First-principles data

Zr₃Co₂Cu₃ in No. 189 by DFT-PBEsol -> volume 15.2 Å3/atom
SrCu₄Sb₄ in No. 87 by DFT-PBEsol (remark: without LO-TO splitting) -> highest Γ-point phonon frequency 231 cm^-1
CrCu3 in Pm-3m, on the lattice of CrIr3 by DFT (r2SCAN) -> total magnetic moment per atom 1.11 μB per atom
Fe2CoAl2Ga2 in Fmmm, -1.5% biaxial strain in the (001) plane by DFT (r2SCAN) -> a 5.602 Å, length of lattice vector b 7.794 Å, c-axis lattice parameter 8.026 Å, density ρ 6.900 g/cm3, average distance from each atom to its closest neighbor 2.400 Å, distance from iron to the closest atom in its first coordination shell 2.400 Å